1. LaLuCO [R3m], [0001] axis strained uniaxially by +3%: SevenNet-0 (machine-learned potential) E<sub>strain</sub> 4.854 meV atom⁻¹, axial stress under uniaxial loading (tensile positive) 3.096 GPa
2. NaGaSe<sub>2</sub> [I4/mcm]: MACE-MPA-0 (machine-learned potential) atomic volume 24.3 A^3/atom